Computed values

## PtS4Ti (P-3m1)
r2SCAN+D3(BJ) results
lattice constant a: 3.480 Å
unit-cell edge length c: 10.94 Å